DFT results

Formula; Symmetry; Case; Functional; Remark; Result; expt.
LiCl (lithium chloride); F4̄3m; (110) surface, 7.7 Å thin film; hybrid DFT (HSE06); -; "⟨d_NN⟩ 2.292 Å; height difference between the highest and lowest nuclei in the film 5.862 Å; shortest interatomic contact 2.262 Å"; -
Zr₄NiS₈ (zirconium nickel sulfide); C2/m; -; DFT (r2SCAN); -; formation enthalpy -1.65 eV per atom; -
YbOBr (ytterbium oxybromide); P4/nmm; two-dimensional crystal, 3L; sX-LDA; 4f levels left out; valence band maximum below the vacuum level 8.08 eV; -
intermetallic Mo₄Ni₃; Cmmm; Mn replacing Mo (15-fold site), substituted fraction x = 1/16; DFT (r2SCAN); -; "degree of spin polarisation around E_F -2.13 %; total spin moment per cell 9.607 μB; maximum atom-resolved spin moment 3.770 μB"; -
intermetallic YHfNi₂Al₄ (010); Amm2; 8.1 Å thin film; hybrid DFT (HSE06); doubtful: it includes the strain energy of another functional's geometry; E_surf 1.91 J/m2; -
intermetallic Ru₂CoNiAl₄; Cmmm; -; r2SCAN+rVV10; -; density of electronic states g(E) within roughly 0.4 eV on either side of the Fermi level 0.311 states/eV per atom; -
D019 trititanium aluminide (101̄1); -; 10.1 Å thin film; DFT (r2SCAN); -; WF 3.97 eV; -
Ba₃SrNb₂O₉ (barium strontium niobium oxide); P3̄m1; As replacing O (6-fold site), substituted fraction x = 1/18; HSE12s; doubtful; "calculated max. energy gap near E_F 0.654 eV; total spin moment per cell 0.500 μB; maximum atom-resolved spin moment 0.265 μB"; -
Si4C; C2; As substituting for Si (site 4 of 5), 1 in 32; r2SCAN+D4+SOC; -; "calculated max. energy gap near E_F 0.612 eV; calculated energy gap between occupied and unoccupied states 0.000 eV"; Si0.8C0.2 (alloy, amorphous): band gap 2.0 eV (film, plasma-deposited from SiH4 and C2H4)
intermetallic V₂Cr₃; I4/mmm; neutral vanadium-on-Cr antisite (14-fold site), 25-atom supercell, V-rich conditions; MACE-MPA-0 (machine-learned potential); -; energy of formation -0.11 eV; -
Mo5B2P; Fmmm; C substituting for B, 1 in 8; r2SCAN+D3(BJ); -; ΔE_sub 1.78 eV; -
AlCuSSe (010); Cc; 7.6 Å thin film; DFT (r2SCAN); -; calculated band-gap energy 1.92 eV; -